We ran r2SCAN ΔSCF on r2SCAN+rVV10 geometries on a surface Al atom (bonded to 6 Ni and Al, and to N of the adsorbate; 0.3 Å above the adsorbate-free surface's top heavy atom; one of 2 alike) beside intact adsorbed Sn(NMe2)4 on pristine NiAl (110) facet (adsorbate coverage of 1.08 per nm²) (remark: its lab check passed, but had no case like this; partly dissociated, with a bond stretched by over 18%; its calibration, in a metal, may not carry over) and found that its core-level Al 2p3/2 binding energy (from the Fermi level, calibrated to one measured line) is 72.64 eV.
We ran LAK on r2SCAN geometries on an O atom (bonded to 1 In and 2 Ga; 3.88 Å from the defect) at an O vacancy (charge +2; the missing O was bonded to 1 In, 1 Ga and 1 Zn; nearest metals Zn at 1.7 Å, Ga at 2.0 Å, In at 2.3 Å, Ga at 2.6 Å and Ga at 2.8 Å) in amorphous indium gallium zinc oxide with an atomic ratio of In:Ga:Zn = 1:3:2 (remark: such values missed their lab check; a learned potential made the glass) and found that its quadrupole coupling C_Q of ¹⁷O is 4.71 MHz.
We ran r2SCAN+rVV10 on one N2 molecule in F-doped silicon oxide (SiOF) with 7 at.% F (amorphous Si₃₆F₈O₆₈ model) (in the limiting constriction of one cell, whose centre lies 2.49 Å from the nearest atom of the undistorted network, shortest contact 2.69 Å for N···F) (remark: the glass is a bond-switching model) and found that its length of the hop over the barrier is 3.8 Å, its largest net move of an atom of the glass in the hop over the barrier is 0.7 Å, its barrier of that single hop from its shallower side (at coarser settings) is 0.10 eV and its barrier of that single hop from its deeper side (at coarser settings) is 0.23 eV.
We ran transition-state theory on HSE06-D3(BJ)//r2SCAN+rVV10 on the reaction O-H* + MoO2Br2 → O-MoOBr2(OH)* on a-SiO₂ slab with 4.1 surface OH per nm² (surface cell area 1.45 nm², p = 10 Pa) (remark: r2SCAN+rVV10 missed its lab check on sticking probabilities; one patch of a glass that a learned potential made; the product can fall back, so it assumes a further step that takes 1 s; the slab has a lower form; with estimated vibrations) and found that its log10 of the net rate per site in s⁻¹, ignoring competing reactions (150 °C) is -10.0, its log10 of the net rate per site in s⁻¹, ignoring competing reactions (250 °C) is -10.9, its log10 of the net rate per site in s⁻¹, ignoring competing reactions (350 °C) is -11.4 and its log10 of the net rate per site in s⁻¹, ignoring competing reactions (450 °C) is -11.8.
When the dissociation of SiHClI₂⁻ into SiClI₂ and H⁻ in the gas phase is calculated with ωB97M-V//ωB97X-D3(BJ) (remark: not checked against measurements), the dissociation energy at 0 K is 4.19 eV.
When the Al(C₂H₅)₃Cl* + Rh(CO)₂* → Al(C₂H₅)₂Cl* + Rh(C₂H₅)(CO)₂* step on the (110) surface of RhAl with mixed Al/Rh termination is calculated with harmonic transition-state theory on r2SCAN+rVV10//rev-vdW-DF2 (remark: the same calculation in rev-vdW-DF2 missed its lab check on barriers; only an estimate, as no saddle converged), the log10 of the forward rate constant in s⁻¹ (200 °C, per site at unit coverages) is 6.0, the log10 of the forward rate constant in s⁻¹ (300 °C, per site at unit coverages) is 7.2, the log10 of the forward rate constant in s⁻¹ (400 °C, per site at unit coverages) is 8.0 and the log10 of the backward rate constant in s⁻¹ (300 °C, per site at unit coverages) is 2.7.
We ran RPBE-D3//r2SCAN+rVV10 on Al(NMe2)3 adsorbed on amorphous HfO2 with 6.7 OH per nm² (non-dissociative adsorption, θ = 0.84 nm⁻²) (remark: not checked against measurements; one small patch, and a learned potential made the glass; counts from the monomer, though the vapour can be largely dimers; at best metastable, as a reacted form is lower in r2SCAN+rVV10) and found that its adsorption energy (negative if bound) is -2.12 eV.
When interstitial chlorine in amorphous indium gallium zinc oxide (In:Ga:Zn = 4:1:1) (at a site where it rests at charge -1 as a chloride ion, with Cl bonded to Ga at 2.57 Å, Zn at 2.72 Å, Zn at 2.82 Å, In at 2.82 Å, Fermi level at the conduction band minimum, against ½Cl2) is calculated with DD-PBE0 (remark: a learned potential made the glass; not checked against measurements; one site in one model), the formation energy (charge -1) is -0.93 eV.
When the reaction Cl* + B2H6 → H* + B2H5Cl on Si(100)-(2×1), with one Cl on each dimer atom (1.18 nm² cell) is calculated with r2SCAN+rVV10, the B-Cl distance at the transition state (a bond that the reaction forms) is 2.08 Å, the H-Si distance at the transition state (a bond that the reaction forms) is 1.65 Å, the Cl-Si distance at the transition state (a bond that the reaction breaks) is 2.44 Å, the B-H distance at the transition state (a bond that the reaction breaks) is 1.37 Å, the lower bound on the transition state's imaginary frequency is 311 cm-1 and the zero-point correction to the transition-state energy (relative to the separated reactants) is -0.03 eV.
We ran transition-state theory on rev-vdW-DF2//r2SCAN+rVV10 on the reaction [C2H5O]* + Mo(NtBu)2(NMe2)2 → NMe2* + [C2H5O]Mo(NtBu)2(NMe2) (Mo(NtBu)2(NMe2)2 = bis(tert-butylimido)bis(dimethylamido)molybdenum) at a full inhibitor layer of ethanol (bound by EtOH + OH* → C2H5O* + H2O; 5.4 per nm²), less one molecule per cell, on a-Al₂O₃ slab with 7.2 surface OH per nm² (surface cell area 1.11 nm², p = 10 Pa) (remark: not checked against measurements; from a constrained structure, not a true saddle; one patch of a glass that a learned potential made; the constraint may raise the top; the slab has a lower form; with estimated vibrations) and found that its log10 of the reaction probability per collision (250 °C) is -22.3.
We ran DFT-r2SCAN on O on the P site in zinc-blende GaP in F-43m (total magnetic moment 1 μB for q = 0 and 0 μB for q = -1) (remark: such energies were too low in their lab check) and found that its vertical emission energy if radiative (electron capture at charge 0) is 0.24 eV, its vertical photoionization energy (electron release from charge -1) is 1.59 eV, its vertical emission energy if radiative (hole capture at charge -1) is 0.26 eV and its vertical photoionization energy (hole release from charge 0) is 1.60 eV.
When N occupying the oxygen site in underdense a-InGaZnO₄ (ρ = 5.24 g cm⁻³) (on the site of the oxygen atom that had bonds of 1.82, 1.90 and 2.11 Å to Ga, Zn and In, EF at the bottom of the conduction band, with respect to ½N₂ and ½O₂) is calculated with DFT-r2SCAN (remark: a learned potential made the glass; not checked against measurements, and a related check on crystals missed; one site in one model; includes a lasting rearrangement of the glass), the formation energy (charge -1) is 4.04 eV.
We ran rev-vdW-DF2//r2SCAN+rVV10 on tetraisopropoxohafnium adsorbed on clean (001) surface of C54-TiSi₂ (simulation cell cross-section 1.57 nm²) (remark: not checked against measurements; includes a rearrangement of the surface; the slab has a lower form) and found that its molecular adsorption energy (negative if bound) is -3.83 eV.
We ran transition-state theory with Eckart tunneling on r2SCAN-D4//ωB97X-D3(BJ) on the gas-phase ligand exchange Ru(C2H5)Cp(CO)2 + BH3 → RuHCp(CO)2 + BH2CH2CH3 (remark: not checked against measurements; part of the path wasn't followed, so the barrier may be higher) and found that its log10 of the rate constant in cm³ molecule⁻¹ s⁻¹ (100 °C, high-pressure limit) is -24.5, its log10 of the rate constant in cm³ molecule⁻¹ s⁻¹ (200 °C, high-pressure limit) is -22.2, its log10 of the rate constant in cm³ molecule⁻¹ s⁻¹ (300 °C, high-pressure limit) is -20.7 and its log10 of the rate constant in cm³ molecule⁻¹ s⁻¹ (400 °C, high-pressure limit) is -19.6.
When the reaction N-H* + GaMe3 → N-GaMe2* + CH4 (first ligand exchange) on (10-10) face of AlN with all outermost Al singly NH₂-terminated and all outermost N singly H-terminated (slab area 0.93 nm² per cell) is calculated with RPBE//r2SCAN+rVV10 (remark: r2SCAN+rVV10 missed its lab check on barriers; includes a rearrangement after desorption), the overall barrier (largest rise from any state to a later one, desorption included) is 1.47 eV.
We ran RPBE//rev-vdW-DF2 on the reaction TiCp2* + H* → Ti(Cp)* + CpH* on N/Ti-terminated TiN(100) (remark: the saddle is only one stage's, and another may be higher; DFT didn't follow the whole path) and found that its activation barrier from the separately adsorbed reactants is 1.17 eV.
When benzotriazole adsorbed on bare CoSi2(111), ending in a Si-Co-Si trilayer (coverage 0.91 per nm², intact) is calculated with rev-vdW-DF2 (remark: not checked against measurements), the adsorption energy (negative if bound) is -1.24 eV.
When the reaction RuO4 → RuO4* (in which the surface's Si-N bond parts) at a full inhibitor layer of CF3COOH (bound by CF3COOH + NH2* → C2O2F3* + NH3; 3.4 per nm²), less one molecule per cell, on amorphous Si3N4 with 4.3 NH2 and 4.3 NH per nm² (1.16 nm² cell, gas at 10 Pa) is calculated with transition-state theory on rev-vdW-DF2//r2SCAN+rVV10 (remark: not checked against measurements; a lower path may exist; a structure isn't fully relaxed; from a constrained structure, not a true saddle; its edge-sharing tetrahedra may be unusually reactive; one patch of a glass that a learned potential made; the final products' energy is unknown; the slab has a lower form; with estimated vibrations), the log10 of the net rate per site in s⁻¹, ignoring competing reactions (150 °C) is -50.3, the log10 of the net rate per site in s⁻¹, ignoring competing reactions (250 °C) is -40.5 and the log10 of the net rate per site in s⁻¹, ignoring competing reactions (350 °C) is -33.9.
We ran LC-ωPBE-D3(BJ)/SMD//B3LYP-D4 on water-induced rupture of the Si–Si bond in the model SiGe cluster SiH(GeH₃)₂-SiH₃ in aqueous medium (pure water, 3 explicit water molecules added, direct reaction, no adduct formed) (remark: this method missed its lab check) and found that its Gibbs energy of the reactant complex relative to the separated reactants (25 °C) is 18.7 kJ/mol, its Gibbs energy of the first transition state relative to the separated reactants (Si-O forms, Si-Si breaks and H transfer, 25 °C) is 161.0 kJ/mol, its Gibbs energy of the intermediate relative to the separated reactants (with the bond broken and a new group on the center, 25 °C) is 143.8 kJ/mol and its Gibbs energy of the product complex relative to the separated reactants (25 °C) is -28.7 kJ/mol.
We ran r2SCAN+rVV10 on PH₃ on unpassivated, bare Mo(110) (non-dissociative adsorption, θ = 0.89 nm⁻²) (remark: at best metastable, as a reacted form is lower in r2SCAN+rVV10) and found that its deformation energy of the surface is 0.05 eV, its deformation energy of the adsorbate is 0.12 eV, its interaction energy of the deformed adsorbate and surface is -0.69 eV, its nonlocal dispersion term of the adsorption energy is -0.22 eV, its zero-point energy change on adsorption is -0.04 eV and its highest harmonic wavenumber of the adsorbate is 2338 cm-1.
We ran DFT-r2SCAN on an O atom (bonded to 1 Ga and 2 Zn; to 2 In, 1 Ga and 1 Zn without the defect; 2.79 Å from the defect) at an O vacancy (charge +2; the missing O was bonded to 1 In, 1 Ga and 1 Zn; nearest metals Zn at 2.4 Å, Ga at 2.7 Å, In at 2.8 Å, Zn at 3.2 Å and Zn at 3.3 Å) in amorphous indium gallium zinc oxide with an atomic ratio of In:Ga:Zn = 5:1:6 (remark: not checked against measurements; a learned potential made the glass; without the cell's charged background, about 0.2 eV higher per unit of positive charge; with the core hole its sign may differ) and found that its initial-state O 1s binding-energy shift (relative to its element's mean in the defect-free film) is -0.08 eV and its initial-state O 1s binding-energy shift (relative to the same atom without the defect) is -0.20 eV.
We ran DFT-PBEsol on O migration by the vacancy mechanism in 4H-SiC in P63mc (path: the lowest for long-range travel within one plane, on C's site, paired with a vacancy of C, charge 0) (remark: a rival form or path lies close; not checked against measurements) and found that its migration volume (positive if pressure raises the barrier) is 2.2 Å³, its slope of the migration barrier with tensile biaxial strain in the (001) plane is -118 meV/%, its slope of the migration barrier with tensile strain under uniaxial stress along [100] (minimum over orientations) is -140 meV/% and its slope of the migration barrier with tensile strain under uniaxial stress along [100] (maximum over orientations) is 12 meV/%.
We ran scalar-relativistic Hartree-Fock on an isolated system of one neutral hydrogen atom and one neutral hafnium atom (lowest electronic state found, relative to the separated-atom limit) (remark: not checked against measurements) and found that its interaction energy (0.3 Å apart) is 487.5 eV, its interaction energy (0.35 Å apart) is 333.4 eV and its interaction energy (0.4 Å apart) is 236.6 eV.
When removal of one neutral hydrogen atom from gaseous W(O)H₂⁻ to leave W(O)H⁻ is calculated with ωB97M-V//ωB97X-D3(BJ) (remark: not checked against measurements; a ground state's spin is unsure), the dissociation energy at 0 K is 3.19 eV.